Formula; Space group; System; Theory; Remark; Result
4H-carborundum; -; nearest-neighbor As_Si–B_Si pair, 4H, Q = 0, Si–C bonds of 1.88–1.89 Å (4 bonds) at one Si site and 1.89–1.90 Å (4 bonds) at the other; r2SCAN; -; "average Bader charge of 2 Si atoms 3.4 Å from the defect center 2.71 e; average Bader charge of 2 Si atoms 4.0 Å from the defect center 2.71 e; average Bader charge of 2 Si atoms 4.4 Å from the defect center 2.73 e; Bader charge of one C atom 4.5 Å from the defect center -2.73 e"
pristine cobalt (0001) substrate; -; Si atom (bonded to H and 3 N) of intact adsorbed SiH(NMe2)3, surface concentration Γ = 1.19 nm⁻²; r2SCAN on r2SCAN+rVV10 geometries; at best metastable, as a reacted form is lower; "Si Bader charge (ground state) 2.95 e; net Bader charge of the core-ionized silicon atom, core-hole charge included 2.54 e; increase in the adsorbate's Bader electron population with the core hole (an overestimate of the charge transfer) 0.54"
Si0.5Ge0.5(100), with OH on each dimer's Si and H on its Ge, on alternate sides of the row; -; "surface Si atom (bonded to H, Si and 2 Ge; 1.6 Å below the adsorbate-free surface's top heavy atom) beside reacted SiHCl3 (split into Cl3HOSi (with OH from the slab, with no bond to the surface) and H (on Si)), coverage 0.82 per nm²"; r2SCAN on r2SCAN+rVV10 geometries; "one random arrangement of the alloy; other products may be lower"; "Si Bader charge (ground state) 0.86 e; net Bader charge of the core-ionized silicon atom, core-hole charge included -0.29 e"
zircon (ZrSiO4); -; nearest-neighbor V_Zr–H_i pair, charge state -3; r2SCAN; -; "Bader charge of one Si atom 3.0 Å from the defect center 3.19 e; Bader charge of one O atom 3.1 Å from the defect center -1.45 e; Bader charge of one Zr atom 3.2 Å from the defect center 2.74 e; Bader charge of one Si atom 3.3 Å from the defect center 3.19 e; Bader charge of one O atom 3.6 Å from the defect center -1.49 e; Bader charge of one O atom 3.7 Å from the defect center -1.49 e"
dried a-SiO2 with strained, exposed Si atoms and 1.4 free OH groups per nm²; -; "surface Si atom (bonded to 4 O, and to N of the adsorbate; 1.5 Å below the adsorbate-free surface's top heavy atom) beside intact adsorbed SiH2(NEt2)2, surface concentration Γ = 0.69 nm⁻²"; r2SCAN on r2SCAN+rVV10 geometries; "one small patch, and a learned potential made the glass; the surface is metastable, as it has a lower form; at best metastable, as a reacted form is lower"; "Si Bader charge (ground state) 3.20 e; net Bader charge of the core-ionized silicon atom, core-hole charge included 3.21 e"
pristine (001) facet of m-HfO2; -; Si atom (bonded to N and 3 C) of intact adsorbed SiMe3(NMe2), surface concentration Γ = 0.95 nm⁻²; r2SCAN on r2SCAN+rVV10 geometries; "the surface is metastable, as it has a lower form; a bond of the surface opens"; "Si Bader charge (ground state) 2.84 e; net Bader charge of the core-ionized silicon atom, core-hole charge included 1.96 e; increase in the adsorbate's Bader electron population with the core hole (an overestimate of the charge transfer) 0.14"
pristine rhodium (111) substrate; -; Si atom (bonded to O and 3 C) of intact adsorbed SiMe3(OH), surface concentration Γ = 1.01 nm⁻²; r2SCAN on r2SCAN+rVV10 geometries; the hole is probably overscreened in this small cell; "net Bader charge of the core-ionized silicon atom, core-hole charge included 2.18 e; increase in the adsorbate's Bader electron population with the core hole (an overestimate of the charge transfer) 0.35"
TiO2(101) (anatase, clean surface); -; Si atom (bonded to H and 3 Cl) of intact adsorbed SiHCl3, surface concentration Γ = 0.86 nm⁻²; r2SCAN on r2SCAN+rVV10 geometries; at best metastable, as a reacted form is lower; "Si Bader charge (ground state) 2.81 e; net Bader charge of the core-ionized silicon atom, core-hole charge included 2.16 e; increase in the adsorbate's Bader electron population with the core hole (an overestimate of the charge transfer) 0.10"
Si(111)-2×2 with adatoms plus rest atoms, clean; -; "surface Si atom (bonded to 3 Si, and to C of the adsorbate; 1.1 Å below the adsorbate-free surface's top heavy atom; one of 2 alike) beside reacted InMe3 (split into CH3In (on Si) and 2 × CH3 (on Si)), surface concentration Γ = 0.65 nm⁻²"; r2SCAN on r2SCAN+rVV10 geometries; "the real surface's full reconstruction is left out; other products may be lower"; "Si Bader charge (ground state) 0.81 e; net Bader charge of the core-ionized silicon atom, core-hole charge included -0.66 e; CLS_max − CLS_min for Si 2p3/2 over like atoms (initial state) 0.08 eV"
bare β-Si3N4(10-10); -; "Si atom (in ClH2Si; bonded to 2 H and Cl, and to N of the surface) of reacted SiH2Cl2 (split into ClH2Si (on N) and Cl (on Si)), coverage 0.76 per nm²"; r2SCAN on r2SCAN+rVV10 geometries; other products may be lower; "Si Bader charge (ground state) 2.80 e; net Bader charge of the core-ionized silicon atom, core-hole charge included 2.24 e; increase in the adsorbate's Bader electron population with the core hole (an overestimate of the charge transfer) 0.35"
amorphous Al2O3 surface with OH at an areal density of 7.2 nm⁻²; -; "Si atom (in a molecule with no bond to the surface; bonded to 3 H and N) of intact adsorbed SiH3(NiPr2), surface concentration Γ = 0.90 nm⁻²"; r2SCAN on r2SCAN+rVV10 geometries; "one small patch, and a learned potential made the glass; the surface is metastable, as it has a lower form"; "Si Bader charge (ground state) 2.71 e; net Bader charge of the core-ionized silicon atom, core-hole charge included 2.05 e; increase in the adsorbate's Bader electron population with the core hole (an overestimate of the charge transfer) 0.08"
m-HfO2(010) with TiN(001) top and bottom electrodes and 3.7 additional O atoms per nm²; -; "added Si atom (bonded to 4 O at 1.61 to 1.69 Å; 3.6 Å into the monoclinic HfO2(010) from the electrode's outer plane) at Si on Hf's site (3.6 Å into the monoclinic HfO2(010) from the electrode's outer plane) in a stack"; r2SCAN; "one small model of the interface; includes a wider rearrangement of the stack"; "Si Bader charge (ground state) 3.31 e; number of extra electrons on the core-ionised atom in bands within approximately 1 eV of the Fermi level 0.01"
clean (001)-oriented C54 TiSi2 surface; -; Si atom (bonded to 2 F, and to 2 Si of the surface) of intact adsorbed SiF2, surface concentration Γ = 0.64 nm⁻²; r2SCAN on r2SCAN+rVV10 geometries; "the thin slab distorts; the surface is metastable, as it has a lower form; a bond of the surface opens"; "Si Bader charge (ground state) 1.00 e; net Bader charge of the core-ionized silicon atom, core-hole charge included 0.32 e; increase in the adsorbate's Bader electron population with the core hole (an overestimate of the charge transfer) 1.53"
hydroxylated m-ZrO2(-111) slab with 4.5 bridge-bonded OH per nm² of surface; -; Si atom (bonded to 3 Cl and Si) of intact adsorbed Si2Cl6, surface concentration Γ = 0.75 nm⁻²; r2SCAN on r2SCAN+rVV10 geometries; "partly dissociated, with a bond stretched by over 18%; a bond of the surface opens"; "Si Bader charge (ground state) 1.94 e; net Bader charge of the core-ionized silicon atom, core-hole charge included 1.37 e; increase in the adsorbate's Bader electron population with the core hole (an overestimate of the charge transfer) 0.16"
cubic boron nitride (BN); F-43m, No. 216; nearest-neighbor O_N–Si_B pair, charge 0, atom: Si with 1 O at 1.68 Å, 3 N at 1.73 to 1.91 Å and 1 B at 2.05 Å, part of the defect; r2SCAN; -; net Bader charge on Si in the ground state 2.90 e